Cs2PdBr4F2 [I4/mmm], (301) surface by r²SCAN+rVV10 → surface energy 0.19 J/m²
CaBi2 [Cmcm], (021) surface by DFT (PBE) → surface energy 0.43 J/m²
La3YSb2 [P-4m2], (001) surface by r²SCAN+rVV10 → surface energy 0.77 J/m²
CaPt3O4 [Pm-3n], (110) surface by r²SCAN+rVV10 → surface energy 1.65 J/m²
Os2TlP2 [I4/mmm], (001) surface by r²SCAN+rVV10 → surface energy 0.37 J/m²
La2As [I4/mmm], (110) surface by DFT (PBE) → surface energy 0.71 J/m²
LaPtGe2 [Immm], (001) surface by r2SCAN meta-GGA → surface energy 1.08 J/m²
ThRu2B2 [Fddd], (111) surface by r2SCAN meta-GGA → surface energy 1.93 J/m²
AcSi2 [P6/mmm], (11-21) surface by DFT (PBE) → surface energy 0.73 J/m²
CrB-type SrGe, (010) surface by DFT (PBE) → surface energy 0.37 J/m²
RbKAl2Ge2 [P-3m1], (0001) surface by r2SCAN meta-GGA → surface energy 0.43 J/m²
ZnSc2Ga2O7 [P63mc], (10-10) surface, another cut by r2SCAN meta-GGA (remark: may be polar) → surface energy 1.59 J/m²